Simulation summary

Within RPBE//r2SCAN+rVV10, the etch step *NH2 + *NH → *N + NH3(g) (NH3 forming from NH2 and a neighbouring NH; once the site has reacted with 3 HF) on unpassivated GaN(10-10) surface (lateral cell size: 0.99 nm²) (remark: not checked against measurements; the initial surface may have a lower form) is found to have an energy change on reaction to the separated products of 3.09 eV and a reaction energy (to the adsorbed products, before desorption) of 2.17 eV.
gaseous CH3OCH2C(CH3)OH was studied in ωB97M-V//ωB97X-D3(BJ) (remark: not checked against measurements), where its adiabatic electron affinity equals 0.08 eV.
Within HSE06+D3(BJ)//r2SCAN+rVV10, a 6-atom Co cluster on the bare m-HfO2(-111) surface (unreacted on the surface) (remark: the same calculation in r2SCAN+rVV10 missed its lab check; the program warned about an electronic state; the flat form isn't level) is found to have an energy of the heaped or upright form less the flat-lying form of 0.07 eV.
Within PBEsol at r2SCAN's lattice, the H_i–P_Si pair in 4H-silicon carbide (4H polytype, charge 0, Cs symmetry, local vibrational mode: the 2nd highest of 5) is found to have a ν_harm of 1454 cm^-1.
A Si atom (bonded to 2 H, and to O and Ir of the surface) of intact adsorbed SiH2 on Ir(111)-(2×2) with 0.25 ML of O in fcc sites (coverage = 0.98/nm2) was studied in r2SCAN on r2SCAN+rVV10 geometries (remark: at best metastable, as a reacted form is lower; a bond of the surface opens), where its Bader effective charge of silicon in the ground state equals 2.55 e, its Bader charge of Si with the core hole (hole charge included) equals 1.60 e and its adsorbate's uptake of Bader electrons in response to core ionisation (overstates the charge transfer) equals 1.25.
the WCl6 + CH3 → WCl5 + CH3Cl TS (abstraction, gas phase) (reaction path with 2S+1 = 2) was studied in ωB97X-D3(BJ), where its imaginary frequency magnitude equals 287 cm^-1, its r(W–C) for the extra bond linking the two reactants equals 4.04 Å, its Mayer bond order of the additional W–C bond between the two reactants equals 0.12, its sum of Hirshfeld charges on the atoms of the first reactant equals -0.06 e and its α minus β electron population on the first reactant's atoms equals 0.20.
Within r2SCAN+SOC + Boltzmann transport with a constant relaxation time, A15 SnTa3 (r²SCAN geometry) (remark: the same calculation in r2SCAN missed its lab check on Hall coefficients for a constant mean free path) is found to have an ordinary RH (295 K, B → 0) of 4.17 ×10⁻¹⁰ m³/C.
Within r2SCAN, an O atom (bonded to 2 In and 2 Zn; 3.19 Å from the defect) at an O vacancy holding one H (charge +1; as H on metal; the missing O was bonded to 2 In and 2 Zn; nearest metals In at 2.1 Å, In at 2.3 Å, Zn at 2.5 Å, Zn at 3.1 Å and In at 3.7 Å) in amorphous oxide with a metal composition of In:Ga:Zn = 2:1:2 (remark: not checked against measurements; a learned potential made the glass; without the cell's charged background, about 0.2 eV higher per unit of positive charge; with the core hole its sign may differ) is found to have a ΔEB(O 1s, initial state) with respect to the pristine-film O average of 0.34 eV and a ΔEB(O 1s, initial state) with respect to the same site in the defect-free cell of 0.28 eV.
BHCl* → BCl* + H* on W(110) was studied in RPBE//rev-vdW-DF2, where its barrier height from the adsorbed reactant to the transition state equals 0.14 eV.
The reaction N-H* + Zr(NMe2)4 → N-Zr(NMe2)3* + HNMe2 (first ligand exchange) on α-cristobalite SiO2(101) with 4.9 × 10¹⁴ NH2 groups per cm² (1.63 nm² simulation cell) was studied in ωB97M-V//r2SCAN+rVV10 (remark: r2SCAN+rVV10 missed its lab check on barriers; the surface is metastable, as it has a lower form), where its ΔE‡ (from the adsorbed state) equals 0.57 eV, its TS energy vs. separated reactants equals -0.44 eV, its ΔE‡_rev (adsorbed products) equals 1.10 eV and its overall energy barrier including desorption (largest rise from any state to a later one) equals 1.10 eV.
Within r2SCAN, a Ga atom (bonded to 4 O; 3.39 Å from the defect) at an O vacancy holding two H (charge 0; as two H on metals; the missing O was bonded to 2 In and 2 Zn; nearest metals Zn at 1.8 Å, In at 2.2 Å, In at 2.4 Å, Zn at 3.0 Å and Ga at 3.4 Å) in amorphous oxide with a metal composition of In:Ga:Zn = 1:1:2 (remark: such values missed their lab check; a learned potential made the glass) is found to have a C_Q(⁷¹Ga) of -11.1 MHz and an EFG tensor asymmetry of 0.62.
Within PBEsol (partly with r2SCAN force constants) + T-matrix and Boltzmann transport, the Pb_Ga defect in gallium arsenide (q = +1, n_def = 1 × 10²⁰ cm⁻³, no scattering by free carriers) (remark: the same calculation in r2SCAN missed its lab check on dopants that give free carriers; the defect's scattering is probably a little low; from a small supercell, whose images affect the defect strongly) is found to have a lattice thermal conductivity κL at 200 K of 29.3 W m⁻¹ K⁻¹, a lattice thermal conductivity κL at 400 K of 16.2 W m⁻¹ K⁻¹ and a lattice thermal conductivity κL at 600 K of 11.1 W m⁻¹ K⁻¹.